free-standing (101) slab of tetragonal (P42/nmc) Hf0.5Zr0.5O2 with 6 cation layers, indexed on a 3.6 × 3.6 × 5.2 Å cell, Hf and Zr in alternate planes, bare, doped with 1 Sr for Hf and 1 O vacancy per 45 Å² cell, dopants in the second cation layer | LDA on r²SCAN+rVV10 geometries (remark: the same calculation in r2SCAN+rVV10 missed its lab check; the doped film is only metastable; the doped film is only metastable with the dopants in the middle) | segregation energy from the film's middle (negative if favorable): -2.026 eV per Sr